Simulation summary

Fe₄PtNi₃ (I4/mmm), on the lattice of Fe4CoNi3 | PW91 | net magnetic moment μ: 1.51 μB per atom
Mn₃Te₄ (R3̄m), on the lattice of Pt3Te4 | PBE | net magnetic moment μ: 0.99 μB per atom
ferric phosphate-II, spins ferromagnetic | r2SCAN | net magnetic moment μ: 0.83 μB per atom
Mn₃Ni₅ (Im3̄m) | PBEsol | net magnetic moment μ: 1.74 μB per atom
VSn₂ (P6₂22) | WC | net magnetic moment μ: 0.21 μB per atom
PdFe₂ (P3̄m1) | LDA | net magnetic moment μ: 1.96 μB per atom
LCO (P4/mmm) | PBE | net magnetic moment μ: 0.61 μB per atom
Li₃FeNi₄O₈ (C2/m) | r2SCAN | net magnetic moment μ: 0.69 μB per atom
RuCo₇ (P4/mmm) | LDA | net magnetic moment μ: 1.03 μB per atom
L21 Co₂CrSi | PBEsol | net magnetic moment μ: 1.00 μB per atom
manganese(II) selenide (P6₃/mmc), +0.5% uniaxial strain along [0001] | LDA | net magnetic moment μ: 0.00 μB per atom
NiO (Cmce), on the lattice of SnO | PBE+rVV10L | net magnetic moment μ: 1.00 μB per atom